{"compound": "LaYPd2As2", "space_group": "P-3m1", "method": "HSE06", "calculated band gap [eV]": 0.00}
{"compound": "Fe15Si", "space_group": "Pm-3m", "method": "r2SCAN", "reflectance (450 nm) [%]": 49, "reflectance (550 nm) [%]": 52, "reflectance (633 nm) [%]": 55, "reflectance (650 nm) [%]": 55}
{"compound": "Y6CuSb2", "space_group": "P-62m", "method": "r2SCAN+rVV10", "net spin moment (with spin-orbit coupling) [μB per formula unit]": 5.31}
{"compound": "Sc4OsCd3", "space_group": "P4/mmm", "method": "r2SCAN", "calculated band gap with spin-orbit coupling [eV]": 0.00}